gallium(III) bromide (GaBr$_{3}$) in #14 by DFT-PBE -> theoretical least direct gap 3.40 eV
chalcopyrite silver gallium telluride by optB86b-vdW -> theoretical least direct gap 0.17 eV; vs experiment: band gap 1.32 eV (chalcopyrite, direct)